Simulation summary

According to mBEEF, Na₃NiO₂ (space group P4₂/mnm, #136) has a net moment of 0.17 μB per atom.
At the PBEsol level, U₂CoPtSn (space group Pmc2₁, #26) shows a net moment of 0.49 μB per atom.
According to PBEsol, Fe₄Ge (space group I4/m, #87) (120° spiral spin structure) has a net moment of 0.00 μB per atom.
Experiment gives unstrained TaCo2Al (L2_1, Fm-3m) a saturation moment per atom of 0.375 μB. According to PBEsol, TaCo₂Al (space group Fm3̄m, #225) (+2% (110) biaxial strain, out-of-plane dimension fixed) has a net moment of 0.49 μB per atom.
At the PBEsol level, Ir₈FeCo (space group Cmmm, #65) shows a net moment of 0.32 μB per atom.
At the PBE0-1/3 level, Ag2MnSO6 (space group R3) shows a net moment of 0.30 μB per atom.
At the HSE06 level, MnPtAg₂ (space group P4/mmm, #123) (at 2.5 GPa) shows a net moment of 1.21 μB per atom.
According to SCAN, cubic TlMnCl₃ has a net moment of 0.00 μB per atom.
At the r2SCAN level, Cr₂OTeCl₂ (space group Pmmn, #59) (at 1 GPa) shows a net moment of 1.10 μB per atom.
At the PBEsol level, CuCo₅Ge₃ (space group P6₃/mcm, #193) shows a net moment of 0.21 μB per atom.
At the SCAN level, Ba₃IrO₆ (space group C2/m, #12) (under biaxial strain of +2.4% in the (010) plane) shows a net moment of 0.30 μB per atom.
At the LDA (VWN) level, SmTi₂AlN (space group P4/mmm, #123) shows a net moment of 1.20 μB per atom.